Calculated properties

[LDA] ScKSeTe (R3m): volume per atom = 27.2 A^3/atom